clean (10-10) surface of wurtzite ZnO, surface Zn atom (bonded to 3 O, and to F of the adsorbate; level with the adsorbate-free surface's top heavy atom; Zn-O 1.89 to 2.02 Å, Zn-adsorbate F 2.07 Å) beside reacted HF (split into F (on Zn) and H (on O)), areal coverage of 0.75 per square nanometer by r2SCAN ΔSCF on r2SCAN+rVV10 geometries (remark: its lab check passed, but had no case like this; other products may be lower) => core-level Zn 2p3/2 binding-energy shift (relative to the substrate's own line) 0.29 eV, initial-state part of the Zn 2p3/2 shift (relative to the substrate's own line) -0.07 eV, final-state (screening) part of the Zn 2p3/2 shift (relative to the substrate's own line) 0.36 eV